Simulation summary

CsSi3O6(OH) in P212121
functional: r2SCAN
n-type DOS effective mass: 0.49 m0
N_C (300 K): 8.6e+18 per cm³
energy separation to the next conduction band: 0.68 eV
hole effective mass m_p*: 23 m0
hole density-of-states effective mass: 25 m0
effective density of states in the valence band at room temperature: 3.1e+21 per cm³

Sr3LaMn4O10 in Pm
functional: r2SCAN+U
single-crystal elastic constant C44: 76.1 GPa
single-crystal elastic constant C55: 74.0 GPa
single-crystal elastic constant C66: 86.0 GPa
single-crystal elastic constant C15: 0.0 GPa
single-crystal elastic constant C25: 2.4 GPa
single-crystal elastic constant C35: -0.7 GPa

SrP2 in P21/m
functional: r2SCAN
avg. Bader vol. (Sr): 18.5 Å^3
avg. Bader vol. (P): 25.5 Å^3

Ra2NiN2 in I4/mmm
functional: r2SCAN
mean-field estimate of the ordering temperature: 174 K
paramagnetic Curie–Weiss temperature: -221 K
energy width of the spin-wave spectrum: 60 meV
max. magnon speed: 36 km s⁻¹

SrMnGa3 in Pm-3m
functional: r2SCAN
V/N: 21.2 A^3/atom

C3H6KNO5 in P21/c
functional: HSE06
calculated minimum direct band gap: 6.19 eV
calculated band gap in the presence of spin-orbit coupling: 6.19 eV

BaPd2As2 in P4/nmm
functional: r2SCAN
lightness in the CIE L*a*b* color space: 73
CIE 1976 a* coordinate: 4
b* coordinate in CIELAB colour space: 30
chroma C*: 30

Zr7Ni10 in Cmce
functional: r2SCAN
absorptive part of the interband relative permittivity at 0.5 eV: 121
absorptive part of the interband relative permittivity at 0.75 eV: 65
absorptive part of the interband relative permittivity at 1 eV: 41
absorptive part of the interband relative permittivity at 1.25 eV: 31
absorptive part of the interband relative permittivity at 1.5 eV: 26
absorptive part of the interband relative permittivity at 2 eV: 19